Simulation summary

Task: estimate the DFT-HSE06 result for AlTa2O6 (P42/mnm).
Answer: calculated E<sub>g</sub>^dir 1.54 eV

Q: What does DFT-HSE06 give for orthorhombic KGaSb<sub>4</sub> (potassium gallium antimonide) (Pnma)?
A: The calculated E<sub>g</sub>^dir is 0.80 eV and the calculated E<sub>g</sub> (with SOC) is 0.70 eV.